Computed values

Crystal, Symmetry, System, experimental value, Theory, Remark, Result
KTlSe3, "P2_1/c, No. 14", -, -, r2SCAN, -, density 4.85 g/cm³; energy above competing phases 44 meV/atom; cohesive energy 2.70 eV/atom
Pd3B, "Pnma, No. 62", "u: 8.5, j: 0.93, double counting: fixed, bands: r2scan, kelvin: 600", "Pd3B (Pnma): band gap = 0 eV (metallic, no gap)", "r²SCAN+DMFT at 600 K with U = 8.5 eV, J = 0.93 eV and a fixed double counting, paramagnetic", -, paramagnet's gap by DMFT 0.0 eV; mass enhancement by DMFT 1.05
Li2PtIn8, "P4/mmm, No. 123", (101) slab, -, r2SCAN, -, surface energy 0.56 J/m²
chromium dioxide, "Pnma, No. 62", -, "CrO2 (rutile, P42/mnm): saturation magnetisation = 0.616 T", r²SCAN+U, -, largest atomic moment 1.88 μB; magnetisation 0.75 T; size of the spin polarisation at Fermi level 100 %; lead of parallel spins over the best other order 68 meV per magnetic atom
lithium pertechnetate, "I-4, No. 82", -, -, the RPA on formation and cohesion (on r²SCAN's orbitals), -, cohesive energy by the RPA 4.62 eV per atom; formation energy by the RPA -1.589 eV per atom
Na2BaMg(PO4)2, "P-3, No. 147", (0001) slab, -, r2SCAN, may be polar, surface energy 2.19 J/m²
BaCu3S3, Pnma, -, -, r²SCAN+rVV10, -, volume 19.6 Å³ per atom
pentatitanium trisilicide, "P6_3/mcm, No. 193", (11-22) slab, Ti5Si3 (P63/mcm): work function = 3.71 eV, r2SCAN, -, work function 3.91 eV
Na2BeSe2, "Ibam, No. 72", (010) slab, -, r2SCAN, -, surface energy 0.28 J/m²
NaBeAsO4, "R3, No. 146", -, -, r2SCAN, -, density 3.36 g/cm³; cohesive energy 4.77 eV/atom
Ca5Al2Sb6, "Pbam, No. 55", -, -, r²SCAN+rVV10, -, net magnetic moment 0.00 μB per atom
alpha-ZrSi, Pnma, -, -, r2SCAN, -, net magnetic moment 0.00 μB per atom
Hg3ZnTe4, "I-42m, No. 121", -, -, r²SCAN+rVV10, -, calculated band gap 0.00 eV
beta-MoSi2, P6222, -, -, HSE06, -, calculated band gap 0.54 eV
Fe9Ga, "P4/mmm, No. 123", -, -, r2SCAN, -, shear modulus 61 GPa; Young's modulus 163 GPa
Cu2ZnSiTe4, "I-4, No. 82", -, "Cu2ZnSiTe4 (stannite, I-42m): band gap = 1.47 eV (300 K, direct)", r2SCAN, -, calculated band gap 0.74 eV